{"formula": "polar orthorhombic (Pca21) Hf0.5Zr0.5O2 with In on 12.5% of the cation sites and compensating vacancies on 3.12% of the O sites", "case": "stress-free, one quasi-random Hf14Zr14In4O62 cell, single domain, axis 1 the long one and 3 along the polarization as counted from fluorite", "xc": "r²SCAN", "remark": "not checked against measurements; functionals disagree widely", "e33 [C m⁻²]": -0.60}
{"formula": "polar orthorhombic (Pca21) Hf0.25Zr0.75O2 with Ge on 6.25% of the cation sites", "case": "stress-free, one quasi-random Zr23Hf7Ge2O64 cell, single domain, axis 1 the long one and 3 along the polarization as counted from fluorite", "xc": "DFT-LDA", "remark": "not checked against measurements", "e33 [C m⁻²]": -1.85, "e31 [C m⁻²]": -1.75, "e32 [C m⁻²]": -1.83, "e15 [C m⁻²]": -0.28, "e24 [C m⁻²]": 0.99}
{"formula": "In-substituted wurtzite AlN (16.7% cation-site substitution)", "case": "(0001) film at +3% biaxial strain, one quasi-random Al40In8N48 cell, single domain", "xc": "r²SCAN", "remark": "not checked against measurements", "e33 [C m⁻²]": 1.89, "e31 [C m⁻²]": -0.40, "e15 [C m⁻²]": -0.15, "e31,eff of a substrate-clamped thin film [C m⁻²]": -1.06}
{"formula": "Mg-substituted wurtzite ZnO (25% cation-site substitution)", "case": "stress-free, one quasi-random Zn36Mg12O48 cell, single domain", "xc": "GGA-PBEsol", "remark": "not checked against measurements", "e33 [C m⁻²]": 1.34, "e31 [C m⁻²]": -0.64, "e15 [C m⁻²]": -0.48, "e31,eff of a substrate-clamped thin film [C m⁻²]": -1.34}
{"formula": "zinc- and hafnium-codoped wurtzite GaN, with 25% and 25% of cation sites occupied, respectively", "case": "stress-free, one quasi-random Ga24Zn12Hf12N48 cell, single domain", "xc": "GGA-PBEsol", "remark": "not checked against measurements", "e33 [C m⁻²]": 2.54, "e31 [C m⁻²]": -0.50, "e15 [C m⁻²]": -0.26, "e31,eff of a substrate-clamped thin film [C m⁻²]": -2.06}
{"formula": "polar orthorhombic (Pca21) Hf0.5Zr0.5O2 with Lu on 6.25% of the cation sites and compensating vacancies on 1.56% of the O sites", "case": "stress-free, one quasi-random Hf15Zr15Lu2O63 cell, single domain, axis 1 the long one and 3 along the polarization as counted from fluorite", "xc": "r2SCAN+rVV10", "remark": "not checked against measurements", "e33 [C m⁻²]": -1.35, "e31 [C m⁻²]": -1.26, "e32 [C m⁻²]": -1.51, "e15 [C m⁻²]": -0.18, "e24 [C m⁻²]": 0.66}
{"formula": "wurtzite GaN with Sc on 50% of the cation sites", "case": "(0001) film at -2% biaxial strain, one quasi-random Ga24Sc24N48 cell, single domain", "xc": "DFT-LDA", "remark": "not checked against measurements", "e33 [C m⁻²]": 2.00, "e31 [C m⁻²]": -0.66, "e15 [C m⁻²]": -0.31, "e31,eff of a substrate-clamped thin film [C m⁻²]": -2.13}
{"formula": "polar orthorhombic (Pca21) HfO2 with Al on 3.12% of the cation sites and Ta on 3.12% of the cation sites", "case": "stress-free, one quasi-random Hf30AlTaO64 cell, single domain, axis 1 the long one and 3 along the polarization as counted from fluorite", "xc": "GGA-PBEsol", "remark": "not checked against measurements", "e33 [C m⁻²]": -1.42, "e31 [C m⁻²]": -1.90, "e32 [C m⁻²]": -1.51, "e15 [C m⁻²]": -0.31, "e24 [C m⁻²]": 0.69}
{"formula": "polar orthorhombic (space group No. 29, Pca2_1) ZrO2 containing Mo on 6.25% of cation sites and compensating cation-site vacancies on 3.12% of cation sites", "case": "stress-free, one quasi-random Zr29Mo2O64 cell, single domain, axis 1 the long one and 3 along the polarization as counted from fluorite", "xc": "GGA-PBEsol", "remark": "not checked against measurements", "e33 [C m⁻²]": -1.80, "e31 [C m⁻²]": -2.64, "e32 [C m⁻²]": -2.05, "e15 [C m⁻²]": -0.37, "e24 [C m⁻²]": 0.66}
{"formula": "wurtzite AlN with Ca on 12.5% of the cation sites and Hf on 12.5% of the cation sites", "case": "stress-free, one quasi-random Al36Ca6Hf6N48 cell, single domain", "xc": "r²SCAN", "remark": "not checked against measurements", "e33 [C m⁻²]": 1.86, "e31 [C m⁻²]": -0.63, "e15 [C m⁻²]": -0.27, "e31,eff of a substrate-clamped thin film [C m⁻²]": -1.51}
{"formula": "zinc- and molybdenum-codoped wurtzite GaN, with 12.5% and 4.17% of cation sites occupied, respectively", "case": "stress-free, one quasi-random Ga40Zn6Mo2N48 cell, single domain", "xc": "GGA-PBEsol", "remark": "not checked against measurements; the gap is narrow, which makes responses unsure", "e33 [C m⁻²]": 0.79, "e31 [C m⁻²]": -0.42, "e15 [C m⁻²]": -0.23, "e31,eff of a substrate-clamped thin film [C m⁻²]": -0.64}
{"formula": "wurtzite AlN with Mg on 8.33% of the cation sites and Ti on 8.33% of the cation sites", "case": "(0001) film at +2% biaxial strain, one quasi-random Al40Mg4Ti4N48 cell, single domain", "xc": "r2SCAN+rVV10", "remark": "not checked against measurements", "e33 [C m⁻²]": 2.37, "e31 [C m⁻²]": -0.49, "e15 [C m⁻²]": -0.14, "e31,eff of a substrate-clamped thin film [C m⁻²]": -1.56}
{"formula": "HfO2:Sc (Pca2₁, 12.5% cation-site substitution, 3.12% of O sites vacant for charge balance)", "case": "(111) film at -2% biaxial strain, one quasi-random Hf28Sc4O62 cell, single domain, axis 1 the long one and 3 along the polarization as counted from fluorite", "xc": "GGA-PBEsol", "remark": "not checked against measurements", "e33 [C m⁻²]": -0.92, "e31 [C m⁻²]": -0.30, "e32 [C m⁻²]": -1.21, "e15 [C m⁻²]": 0.13, "e24 [C m⁻²]": 0.65}
{"formula": "ZrO2:Gd (Pca2₁, 6.25% cation-site substitution, 1.56% of O sites vacant for charge balance)", "case": "(001) film at +1% biaxial strain, one quasi-random Zr30Gd2O63 cell, single domain, axis 1 the long one and 3 along the polarization as counted from fluorite", "xc": "GGA-PBEsol", "remark": "not checked against measurements", "e33 [C m⁻²]": -1.49, "e31 [C m⁻²]": -1.41, "e32 [C m⁻²]": -1.58, "e15 [C m⁻²]": -0.19, "e24 [C m⁻²]": 0.79}
{"formula": "polar orthorhombic Hf0.5Zr0.5O2 with Ge substituting for 3.12% of the cations", "case": "stress-free, one quasi-random Zr16Hf15GeO64 cell, single domain, axis 1 the long one and 3 along the polarization as counted from fluorite", "xc": "HSE", "remark": "not checked against measurements", "e33 [C m⁻²]": -1.47, "e31 [C m⁻²]": -2.25, "e32 [C m⁻²]": -1.63, "e15 [C m⁻²]": -0.41, "e24 [C m⁻²]": 0.69}
{"formula": "polar orthorhombic (Pca21) Hf0.5Zr0.5O2 with Er on 6.25% of the cation sites and compensating vacancies on 1.56% of the O sites", "case": "(001) film at -2% biaxial strain, one quasi-random Hf15Zr15Er2O63 cell, single domain, axis 1 the long one and 3 along the polarization as counted from fluorite", "xc": "DFT-LDA", "remark": "not checked against measurements", "e33 [C m⁻²]": -1.01, "e31 [C m⁻²]": -0.29, "e32 [C m⁻²]": -1.63, "e15 [C m⁻²]": 0.08, "e24 [C m⁻²]": 0.87}
{"formula": "polar orthorhombic (Pca21) Hf0.5Zr0.5O2 with Yb on 18.8% of the cation sites and compensating vacancies on 4.69% of the O sites", "case": "stress-free, one quasi-random Hf13Zr13Yb6O61 cell, single domain, axis 1 the long one and 3 along the polarization as counted from fluorite", "xc": "GGA-PBEsol", "remark": "not checked against measurements; the polar phase is strongly distorted", "e33 [C m⁻²]": -0.42, "e31 [C m⁻²]": 0.26, "e32 [C m⁻²]": -0.59, "e15 [C m⁻²]": 0.22, "e24 [C m⁻²]": 0.83}
{"formula": "Ga/F co-substituted polar orthorhombic ZrO2, Ga at 6.25% of the cation sublattice and F at 3.12% of the anion sublattice", "case": "stress-free, one quasi-random Zr30Ga2O62F2 cell, single domain, axis 1 the long one and 3 along the polarization as counted from fluorite", "xc": "GGA-PBEsol", "remark": "not checked against measurements", "e33 [C m⁻²]": -1.60, "e31 [C m⁻²]": -1.98, "e32 [C m⁻²]": -1.84, "e15 [C m⁻²]": -0.43, "e24 [C m⁻²]": 0.83}
{"formula": "polar orthorhombic Hf0.5Zr0.5O2 with Sn substituting for 6.25% of the cations", "case": "(001) film at 0% biaxial strain, one quasi-random Hf15Zr15Sn2O64 cell, single domain, axis 1 the long one and 3 along the polarization as counted from fluorite", "xc": "GGA-PBEsol", "remark": "not checked against measurements", "e33 [C m⁻²]": -1.69, "e31 [C m⁻²]": -2.05, "e32 [C m⁻²]": -1.72, "e15 [C m⁻²]": -0.32, "e24 [C m⁻²]": 0.63}
{"formula": "HfO2:Ba (Pca2₁, 3.12% cation-site substitution, 1.56% of O sites vacant for charge balance)", "case": "(111) film at 0% biaxial strain, one quasi-random Hf31BaO63 cell, single domain, axis 1 the long one and 3 along the polarization as counted from fluorite", "xc": "DFT-LDA", "remark": "not checked against measurements", "e33 [C m⁻²]": -1.55, "e31 [C m⁻²]": -1.27, "e32 [C m⁻²]": -1.54, "e15 [C m⁻²]": -0.17, "e24 [C m⁻²]": 0.62}
{"formula": "ZrO2:In (Pca2₁, 6.25% cation-site substitution, 1.56% of O sites vacant for charge balance)", "case": "(001) film at 0% biaxial strain, one quasi-random Zr30In2O63 cell, single domain, axis 1 the long one and 3 along the polarization as counted from fluorite", "xc": "r2SCAN+rVV10", "remark": "not checked against measurements", "e33 [C m⁻²]": -1.36, "e31 [C m⁻²]": -1.42, "e32 [C m⁻²]": -1.61, "e15 [C m⁻²]": -0.15, "e24 [C m⁻²]": 0.70}
{"formula": "wurtzite AlN with 8.33% In on the cation sublattice, the In atoms occupying only every other basal plane", "case": "stress-free, Al44In4N48 cell, single domain", "xc": "DFT-LDA", "remark": "not checked against measurements", "e33 [C m⁻²]": 1.54, "e31 [C m⁻²]": -0.65, "e15 [C m⁻²]": -0.38, "e31,eff of a substrate-clamped thin film [C m⁻²]": -1.12}
{"formula": "polar orthorhombic (Pca21) Hf0.5Zr0.5O2 with Zn on 9.38% of the cation sites and compensating vacancies on 4.69% of the O sites", "case": "stress-free, one quasi-random Zr15Hf14Zn3O61 cell, single domain, axis 1 the long one and 3 along the polarization as counted from fluorite", "xc": "r²SCAN", "remark": "not checked against measurements; linear only in small strains", "e33 [C m⁻²]": -0.76, "e31 [C m⁻²]": -0.39, "e32 [C m⁻²]": -1.02, "e15 [C m⁻²]": 0.11, "e24 [C m⁻²]": 0.70}
{"formula": "polar o-ZrO2 co-doped on the cation sublattice with Sr (3.12%) and Ta (6.25%)", "case": "stress-free, one quasi-random Zr29Ta2SrO64 cell, single domain, axis 1 the long one and 3 along the polarization as counted from fluorite", "xc": "DFT-LDA", "remark": "not checked against measurements", "e33 [C m⁻²]": -1.77, "e31 [C m⁻²]": -1.31, "e32 [C m⁻²]": -1.67, "e15 [C m⁻²]": -0.16, "e24 [C m⁻²]": 0.81}